Simulation summary

Within r²SCAN+rVV10, ZrO2, tetragonal, S.G. P42/nmc, cation sites 12.5% Sc and 6.25% Mo (stress-free, Zr26Sc4Mo2O64 SQS supercell, one configuration) is found to have a CN_eff(Sc) of 6.7, an average bond length of Sc of 2.174 Å, a CN_eff(Zr) of 6.7, an average bond length of Zr of 2.154 Å, a CN_eff(Mo) of 4.2 and an average bond length of Mo of 1.812 Å.